Formula & Case & Method & Remark & Decadic logarithm of the Eyring–Polanyi rate per bond in s⁻¹ at 80 °C with etchant at 1 mol dm⁻³ \\
\hline
attack of acetic acid on the Si-N bond of the silicon nitride model cluster Si(OH)$_{3}$-N(SiH$_{3}$)$_{2}$ in aqueous solution, cleaving that bond & explicit solvation by 3 further H2O, 1 mol dm⁻³ etchant, by an associative mechanism & LC-ωPBE-D3(BJ)/SMD//B3LYP-D4 & this method missed its lab check; the change with temperature is unreliable; ωB97M-V's Si-N barriers are far below those from measured etch rates & -0.6 \\